Calculated properties

Q: What does DD-PBE0 on HSE06 geometries give for substitutional Pt (Pt_Si) in Si (charge -1, spin 1/2, about C1 symmetry, nucleus: Si with 4 Si at 2.34 to 2.36 Å, 3.86 Å from the atom with the most spin) (remark: not the lowest state that a search found; the ground state is unsure)?
A: The spin-up minus spin-down electron count in the atom's Voronoi cell is 0.042 electrons.